{"formula": "TaCrN2", "sg": "P3m1, trigonal", "xc": "PBEsol", "average DOS within approximately ±0.4 eV of the Fermi level [states/eV per atom]": 0.549, "spin polarization near the Fermi level [%]": -10.81, "largest single-site spin moment (m_max) [Bohr magnetons]": 1.121}
{"formula": "NbRuAl2(100) slab", "sg": "I-4m2, tetragonal", "case": "3.9 Å film", "xc": "PBEsol", "surface energy per unit area [J/m²]": 1.90}
{"formula": "wurtzite cadmium(II) selenide(10-10) slab", "case": "7.5 Å film", "experiment": "bulk CdSe (P63mc): band gap 1.74 eV (300 K)", "xc": "PBE", "theoretical direct gap Eg,dir [eV]": 1.375}
{"formula": "Ba2SrZr2SnO9", "sg": "Cmmm", "xc": "PBEsol", "E_f [eV per atom]": -3.20}
{"formula": "Co3Sn2S2", "sg": "R-3m, rhombohedral", "case": "germanium-on-tin substitution (6-fold site), 1 in 8", "xc": "MACE-MPA-0 (machine-learned potential)", "ΔE_sub [eV]": 0.42}
{"formula": "Hf5C2N3", "sg": "I4/mmm", "case": "(110) surface, 9.1 Å film", "xc": "PBEsol", "average DOS within approximately ±0.2 eV of the Fermi level [states/eV per atom]": 0.199}
{"formula": "Nb2AlC MAX phase", "sg": "P63/mmc", "experiment": "a = 3.1, c = 13.8 Å (MAX phase)", "xc": "PBE", "lattice parameter along the a axis [Å]": 3.115, "cell parameter along the c axis [Å]": 13.93}
{"formula": "Ni3GeSi2(001) slab", "sg": "Pmmn, orthorhombic", "case": "4.8 Å film", "xc": "MACE-MPA-0 (machine-learned potential)", "surface energy per unit area [J/m²]": 1.39}
{"formula": "copper(II) oxide", "sg": "P42/mmc, tetragonal", "case": "silver-on-copper substitution, 25% Ag", "xc": "r²SCAN+rVV10", "remark": "doubtful: the average over energy may be far from the value at the Fermi level itself, and can even change the other way", "average DOS within approximately ±0.4 eV of the Fermi level [states/eV per atom]": 0.527}
{"formula": "Ca3NbO4", "sg": "Pm-3m, cubic", "case": "lutetium-on-calcium substitution, 1 in 12", "xc": "PBEsol", "average DOS within approximately ±0.4 eV of the Fermi level [states/eV per atom]": 0.390}
{"formula": "Ti6CN5", "sg": "P2/m, monoclinic", "case": "neutral carbon-on-nitrogen antisite (site 3 of 3), 24-atom cell", "xc": "PBEsol", "mean radial displacement of the defect's first coordination shell (positive outward) [Å]": -0.006, "maximum displacement of a host atom from its unrelaxed position [Å]": 0.015}
{"formula": "MgNi2Sn(110) slab", "sg": "Fm-3m, cubic", "case": "8.7 Å film", "xc": "revPBE", "average DOS within approximately ±0.2 eV of the Fermi level [states/eV per atom]": 0.583}
{"formula": "HfNbCN", "sg": "P3m1", "xc": "PW91", "average DOS within approximately ±0.4 eV of the Fermi level [states/eV per atom]": 0.195}
{"formula": "germanium carbide", "case": "2D slab", "xc": "HSE06+D3(BJ)", "VBM depth below vacuum [eV]": 5.26}
{"formula": "Pt6GaSn", "sg": "P4/mmm, tetragonal", "case": "antimony-on-tin substitution, 1 in 4", "xc": "optB88-vdW", "remark": "doubtful: it includes the strain energy of another functional's geometry", "ΔE_sub [eV]": 0.74}
{"formula": "Cd2Al5", "sg": "I4/mmm, tetragonal", "case": "lithium-on-cadmium substitution, 1 in 10", "xc": "revPBE+D3(BJ)", "remark": "doubtful: it includes the strain energy of another functional's geometry", "ΔE_sub [eV]": -1.03}
{"formula": "Fe2CoPd", "sg": "Cmcm", "xc": "optB88-vdW", "remark": "doubtful: it includes the strain energy of another functional's geometry", "E_f [eV per atom]": 0.06}
{"formula": "PtCuSn2", "sg": "P-3m1, trigonal", "xc": "PBE", "remark": "doubtful: it includes the strain energy of another functional's geometry", "E_f [eV per atom]": -0.18}
{"formula": "Al4InGaTe3Se3", "case": "2D slab", "xc": "PBEsol", "E_f [eV per atom]": -0.45}
{"formula": "Bi5SbTe3Se6", "case": "sheet", "xc": "PBEsol", "remark": "doubtful", "electron affinity [eV]": 4.79}
{"formula": "Tl2VCS(11-20) slab", "sg": "P-6m2, hexagonal", "case": "3.5 Å film", "xc": "PBEsol", "mean distance to the closest neighbouring atom [Å]": 2.282, "film thickness (nucleus to nucleus) [Å]": 2.074, "shortest interatomic contact [Å]": 1.805}
{"formula": "copper gallium ditelluride(11-20) slab", "sg": "R-3m, rhombohedral", "case": "6.0 Å film", "experiment": "bulk CuGaTe2 (chalcopyrite, I-42d): band gap 1.24 eV", "xc": "PBEsol", "theoretical energy band gap [eV]": 0.00}
{"formula": "Li3BN2", "sg": "I41/amd", "case": "O substituting for N, 1 in 8", "xc": "PBEsol", "ΔE_sub [eV]": -1.00}
{"formula": "ordered In0.5Al0.5Sb", "sg": "P3m1, trigonal", "xc": "PET-OMat-S (machine-learned potential)", "V/N [Å³ per atom]": 33.3}